DFT (PBEsol) gives tetragonal Mg3SnSe4 [I-42m] a formation energy from the elements of -0.9 eV/atom.